{"compound": "Nb diffusion along the Σ5 (310)[001] symmetric tilt grain boundary in fcc Rh", "method": "RPBE", "remark": "the same calculation in r2SCAN missed its lab check; may depend on the cell's width", "migration barrier of the Nb interstitial or interstitialcy (along [001]) [eV]": 0.57}